- Si dangling bond (backed by two O and one Si) with added S near the interface of SiO2 on Si(001) (model 2), 0.9 Å from interface 1 on the amorphous SiO2 side: HSE06 hybrid DFT (remark: one site in one model; one charge is only metastable; a lower structure may be missing; the passivant also bonds to other atoms; includes a wider rearrangement of the stack; its rebonding leaves an atom further out short of a bond; this method missed its lab check) (+1/0) charge transition level above the Si VBM -1.54 eV